First-principles data

the gas-phase reaction Co(EtCp)2 + H2 → Co(EtCp)H + EtCpH by ωB97M-V//PBE0-D3(BJ) (remark: not checked against measurements; a ground state's spin is unsure; the products need a change of spin; oxidative addition wasn't searched) => ΔH^‡ at 298 K for one step, referenced to isolated reactants 157.1 kJ/mol, activation Gibbs energy ΔG‡ at 298 K and 1 bar for a single step, with separated reactants as the zero of energy 188 kJ/mol, activation Gibbs energy ΔG‡ at 500 K and 1 bar for a single step, with separated reactants as the zero of energy 212 kJ/mol, activation Gibbs energy ΔG‡ at 700 K and 1 bar for a single step, with separated reactants as the zero of energy 237 kJ/mol
gas-phase reaction AlCl2(NiPr2) → AlHCl2 + iPrN=CMe2 by PBE0-D3(BJ) (remark: not checked against measurements; the saddle lies below the separated products) => Δ‡H at 298 K (one step) 116.1 kJ/mol, ΔS‡ (298 K, 1 bar), one step -6 J/(mol K)
gas-phase reaction SiI3N(C(CH3)(NCH(CH3)2))(CH(CH3)2) → CH3CH(CH3)NC(CH3)NC(CH3)CH3 + SiHI3 by r²SCAN-D4//PBE0-D3(BJ) (remark: the same calculation in ωB97M-V missed its lab check on main-group barriers) => one-step enthalpy of activation, 298 K 181.5 kJ/mol
gas-phase reaction GaMe3 + H2O → GaMe2(OH) + CH4 by ωB97M(2)//PBE0-D3(BJ) (remark: not checked against measurements; the barrier from the reactants' complex may be much higher) => ΔH^‡ at 298 K for one step, referenced to isolated reactants 48.0 kJ/mol
gas-phase oxidative addition Pt(acac)2 + NH3 → PtH(acac)2(NH2), acac: acetylacetonate by ωB97M-V//ωB97X-D3(BJ) (remark: this method missed its lab check on activation energies) => 298 K activation enthalpy for the singlet channel measured from the separated-reactant asymptote 170.1 kJ/mol
gas-phase reaction C6H5NH2 + SiF(OSiH3)3 → HF + Si(OSiH3)3(NHC6H5), second reactant: a molecular model of a fluoride; surface modeled: silica by PBE0-D3(BJ)//ωB97X-D3(BJ) (remark: not checked against measurements) => 298 K activation enthalpy for the singlet channel measured from the separated-reactant asymptote 89.3 kJ/mol
gas-phase reaction Ru(chd)(CO)2 + Si(OH)2(OSiH3)2 → RuH(OSi(OH)(OSiH3)2)(chd)(CO)2, second reactant: a molecular model of a geminal silanol; surface modeled: silica; chd: 1,3-cyclohexadiene by ωB97M-V//ωB97X-D3(BJ) (remark: not checked against measurements) => 298 K activation enthalpy for the singlet channel measured from the separated-reactant asymptote 56.5 kJ/mol
gas-phase reaction TaF4(OEt) → TaHF4 + MeCHO by CCSD(T)//PBE0-D3(BJ) (remark: not checked against measurements; the saddle lies below the separated products) => Δ‡H at 298 K (one step) 192.3 kJ/mol
the gas-phase reaction Sc(iPr)3 → ScH(iPr)2 + propene by PBE0-D3(BJ) (remark: not checked against measurements; the saddle lies below the separated products) => Δ‡H at 298 K (one step) 68.8 kJ/mol, ΔS‡ (298 K, 1 bar), one step -12 J/(mol K)
gas-phase reaction Ti(vinyl)(OMe)3 → TiH(OMe)3 + C2H2 by r²SCAN-D4//PBE0-D3(BJ) (remark: not checked against measurements) => Δ‡H at 298 K (one step) 203.6 kJ/mol
gas-phase reaction HfCl4 + H2S → HfCl3(SH) + HCl by ωB97M-V//PBE0-D3(BJ) (remark: not checked against measurements; the barrier from the reactants' complex may be much higher) => ΔH^‡ at 298 K for one step, referenced to isolated reactants 67.8 kJ/mol, activation Gibbs energy ΔG‡ at 298 K and 1 bar for a single step, with separated reactants as the zero of energy 108 kJ/mol, activation Gibbs energy ΔG‡ at 500 K and 1 bar for a single step, with separated reactants as the zero of energy 135 kJ/mol, activation Gibbs energy ΔG‡ at 700 K and 1 bar for a single step, with separated reactants as the zero of energy 162 kJ/mol
gas-phase reaction GeH3(iPr) → GeH4 + propene by CCSD(T)//ωB97M-V (remark: not checked against measurements) => Δ‡H at 298 K (one step) 404.8 kJ/mol
gas-phase reaction SiH2Br2 → SiBr2 + H2 by ωB97M-V//PBE0-D3(BJ) (remark: this method missed its lab check) => Δ‡H at 298 K (one step) 289.9 kJ/mol, G_TS − G_reactants at 298 K and 1 bar, single step 288 kJ/mol, G_TS − G_reactants at 500 K and 1 bar, single step 287 kJ/mol, G_TS − G_reactants at 700 K and 1 bar, single step 285 kJ/mol
gas-phase reaction CH3NH2 → CH2NH + H2 by PBE0-D3(BJ) (remark: the same calculation in ωB97M-V missed its lab check on main-group barriers) => one-step enthalpy of activation, 298 K 418.6 kJ/mol, entropy of activation at 298 K and 1 bar for a single step 1 J/(mol K)
MoO2Br2 + SiCl3 → MoO2Br + SiBrCl3 (abstraction, gas phase) by ωB97M-V//ωB97X-D3(BJ) (remark: this method missed its lab check on activation energies) => enthalpy of activation at 298 K (doublet pathway, from separated reactants) -15.3 kJ/mol
homogeneous gas reaction In(CH3)3 + Cl → In(CH2)(CH3)2 + HCl (abstraction by Cl) by r²SCAN-D4//ωB97X-D3(BJ) (remark: the same calculation in ωB97M-V missed its lab check on activation energies; the saddle lies below the separated products) => enthalpy of activation at 298 K (doublet pathway, from separated reactants) -59.1 kJ/mol
gas-phase reaction ZnCl(OMe) → ZnHCl + HCHO by r²SCAN-D4//PBE0-D3(BJ) (remark: not checked against measurements) => Δ‡H at 298 K (one step) 144.0 kJ/mol
gas-phase reaction GaMe2(nBu) → GaHMe2 + C4H8, C4H8: 1-butene by ωB97M-V//PBE0-D3(BJ) (remark: this method missed its lab check) => Δ‡H at 298 K (one step) 137.8 kJ/mol, G_TS − G_reactants at 298 K and 1 bar, single step 141 kJ/mol, G_TS − G_reactants at 500 K and 1 bar, single step 142 kJ/mol, G_TS − G_reactants at 700 K and 1 bar, single step 142 kJ/mol
gas-phase oxidative addition RhCp + H2O → RhHCp(OH) by r²SCAN-D4//ωB97X-D3(BJ) (remark: the same calculation in ωB97M-V missed its lab check on activation energies) => activation enthalpy at 298 K relative to the separated reactants on the triplet surface -7.2 kJ/mol
gas-phase reaction BiH2(nPr) → BiH + C3H8 by ωB97M(2)//PBE0-D3(BJ) (remark: not checked against measurements; the products need a change of spin) => Δ‡H at 298 K (one step) 148.1 kJ/mol
the gas-phase reaction Zr(MeCp)2Me(OMe) + NH3 → Zr(MeCp)2Me(NH2) + MeOH by ωB97M(2)//ωB97M-V (remark: not checked against measurements; the saddle lies below the separated products; the barrier from the reactants' complex may be much higher) => ΔH^‡ at 298 K for one step, referenced to isolated reactants 64.1 kJ/mol
gas-phase reaction HfCp2Cl2 + cyclo[NHSiH2NHSiH2] → Hf(cyclo[NSiH2NHSiH2])CpCl2 + CpH, second reactant: a molecular model of a silazane ring of two Si; surface modeled: silicon nitride by ωB97M-V//ωB97X-D3(BJ) (remark: not checked against measurements; a structure keeps a stray imaginary mode) => 298 K activation enthalpy for the singlet channel measured from the separated-reactant asymptote 117.7 kJ/mol
gas-phase reaction Ru(tmm)(CO)2 + Si(OH)(CH3)(OSiH3)2 → RuH(OSi(CH3)(OSiH3)2)(tmm)(CO)2, second reactant: a molecular model of a silanol beside a methyl; surface modeled: a low-k organosilicate; tmm: trimethylenemethane by r²SCAN-D4//ωB97X-D3(BJ) (remark: not checked against measurements) => activation enthalpy at 298 K relative to the separated reactants on the triplet surface 183.9 kJ/mol
gas-phase reaction Rh(iPr-amd)(C2H4)2 + NH3 → Rh(NH2)(C2H4)2 + HiPr-amd, iPr-amd: N,N'-diisopropylacetamidinato by ωB97M-V//PBE0-D3(BJ) (remark: not checked against measurements; the saddle lies below the separated products; the barrier from the reactants' complex may be much higher) => ΔH^‡ at 298 K for one step, referenced to isolated reactants 8.1 kJ/mol, activation Gibbs energy ΔG‡ at 298 K and 1 bar for a single step, with separated reactants as the zero of energy 58 kJ/mol, activation Gibbs energy ΔG‡ at 500 K and 1 bar for a single step, with separated reactants as the zero of energy 91 kJ/mol, activation Gibbs energy ΔG‡ at 700 K and 1 bar for a single step, with separated reactants as the zero of energy 124 kJ/mol
formation of OsH(O)3(OH) from OsO4 and H2 via gas-phase addition by PW6B95-D3(BJ)//ωB97X-D3(BJ) (remark: not checked against measurements) => 298 K activation enthalpy for the singlet channel measured from the separated-reactant asymptote 227.4 kJ/mol
gas-phase reaction GeCl3(OMe) → GeHCl3 + HCHO by r²SCAN-D4//PBE0-D3(BJ) (remark: not checked against measurements) => Δ‡H at 298 K (one step) 276.7 kJ/mol
the gas-phase oxidative addition Pt(CH3)2(cod) + HI → PtH(CH3)2(cod)I, cod: 1,5-cyclooctadiene by PBE0-D3(BJ)//ωB97X-D3(BJ) (remark: the same calculation in ωB97M-V missed its lab check on activation energies) => 298 K activation enthalpy for the singlet channel measured from the separated-reactant asymptote 31.5 kJ/mol
the gas-phase reaction GeH3(NH2) → GeH2 + NH3 by r²SCAN-D4//PBE0-D3(BJ) (remark: not checked against measurements) => Δ‡H at 298 K (one step) 220.1 kJ/mol
gas-phase ligand-exchange reaction WO2Cl2 + Si2H6 → WH(O)2Cl + SiH3SiH2Cl by PW6B95-D3(BJ)//ωB97X-D3(BJ) (remark: not checked against measurements) => 298 K activation enthalpy for the singlet channel measured from the separated-reactant asymptote 92.7 kJ/mol
gas-phase reaction Ti(NHtBu)4 → Ti(NH2)(NHtBu)3 + Me2C=CH2 by r²SCAN-D4//PBE0-D3(BJ) (remark: not checked against measurements) => Δ‡H at 298 K (one step) 249.8 kJ/mol
the gas-phase reaction BF3 + H2S → BF2(SH) + HF by ωB97M-V//PBE0-D3(BJ) (remark: not checked against measurements; the barrier from the reactants' complex may be much higher) => ΔH^‡ at 298 K for one step, referenced to isolated reactants 119.6 kJ/mol, activation Gibbs energy ΔG‡ at 298 K and 1 bar for a single step, with separated reactants as the zero of energy 162 kJ/mol, activation Gibbs energy ΔG‡ at 500 K and 1 bar for a single step, with separated reactants as the zero of energy 191 kJ/mol, activation Gibbs energy ΔG‡ at 700 K and 1 bar for a single step, with separated reactants as the zero of energy 219 kJ/mol
gas-phase reaction GeMe3(StBu) → GeMe3(SH) + Me2C=CH2 by PBE0-D3(BJ) (remark: not checked against measurements) => Δ‡H at 298 K (one step) 223.4 kJ/mol, ΔS‡ (298 K, 1 bar), one step 22 J/(mol K)